Computed values

Q: What does ωB97M-V//r²SCAN+rVV10 give for tetrakis(dimethylamido)hafnium adsorbed on a full inhibitor layer of phenylphosphonic acid (bound by PhPO3H2 + OH* → PC6H5O3* + H* + H2O; 3.3 per nm²), less one molecule per cell, on non-crystalline HfO2 with 6.7 surface OH groups per square nanometer (cell footprint 1.19 nm²) (remark: not checked against measurements; one patch of a glass that a learned potential made)?
A: The molecular adsorption energy (negative if bound) is -1.17 eV.

Task: estimate the optB88-vdW//r²SCAN+rVV10 result for the reaction Ru(tmm)(CO)3 → Ru(tmm)(CO)2* + CO* (Ru(tmm)(CO)3 = tricarbonyl(trimethylenemethane)ruthenium) at a full inhibitor layer of phenylphosphonic acid (bound by PhPO3H2 → PC6H6O3* + ½ H2; 4.5 per nm²) on pristine (100) surface of TiN (cell footprint 1.78 nm²) (remark: not checked against measurements; from a constrained structure, not a true saddle; its electronic state is in doubt).
Answer: surface reaction barrier starting from the adsorbed state 4.50 eV